Simulation summary

* ordered Sn0.5Si0.5 (R3m): AM05+SOC (remark: doubtful: it includes the strain energy of another functional's geometry) ΔEf 0.20 eV atom⁻¹
* Ge2 Si1 (P3m1): PBEsol ΔEf 0.02 eV atom⁻¹
* Ni3Al4 (C2/m): rev-vdW-DF2 (remark: doubtful: it includes the strain energy of another functional's geometry) ΔEf -0.42 eV atom⁻¹
* Ru2Pt (Immm): LDA (remark: doubtful: it includes the strain energy of another functional's geometry) ΔEf 0.05 eV atom⁻¹
* Co1 Hf1 Ni1 Si2 (I-4m2): LDA (remark: doubtful: it includes the strain energy of another functional's geometry) ΔEf -0.83 eV atom⁻¹
* Pd1 Pt1 S2 (I4122): LDA (remark: doubtful: it includes the strain energy of another functional's geometry) ΔEf -0.50 eV atom⁻¹
* Cd5 S1 Se5 Zn1 (Cm): RPBE ΔEf -0.64 eV atom⁻¹
* Al6 Cd1 In2 Sb3 Sr3 (P31m): PET-OMAD-S (machine-learned potential) ΔEf -0.18 eV atom⁻¹
* Cr2 Si6 W1 (C222): PBE (remark: doubtful: it includes the strain energy of another functional's geometry) ΔEf -0.30 eV atom⁻¹
* Ge1 O8 Si2 Sn1 (P-1): SevenNet-0 (machine-learned potential) ΔEf -2.08 eV atom⁻¹
* LiBa3Ru2O9 (P63/mmc): r2SCAN (remark: not the ground state; doubtful: it includes the strain energy of another functional's geometry) ΔEf -2.15 eV atom⁻¹
* antiperovskite K3AuO: PBE ΔEf -0.74 eV atom⁻¹
* N3 Nb1 Ti1 Zr1 (Imm2): PBEsol ΔEf -1.69 eV atom⁻¹
* C2 Hf1 Si1 (R3m): r2SCAN ΔEf -0.15 eV atom⁻¹
* Ag3 Pt1 (Pm-3m): PBEsol ΔEf 0.01 eV atom⁻¹
* Nb1 Pd1 S6 Ta1 (Cm), free-standing 2D crystal, 1-layer slab: LDA ΔEf -1.01 eV atom⁻¹